First-principles data

## Sc(C3H3O4)(H2O)5²⁺ (aq), pentagonal bipyramidal, singlet, ligand bound by 2 carboxyl O, protonated at carboxyl O; ligand, in any protonation state: malonate
ωB97M-V/SMD//B3LYP-D4 with no outer waters results
Sc partial atomic charge (IAO): 1.49 e
malonate ligand IAO charge: -0.48 e
mean IAO fragment charge per aquo ligand: 0.20 e
charge of the most positive hydrogen atom in the intrinsic atomic orbital basis: 0.447 e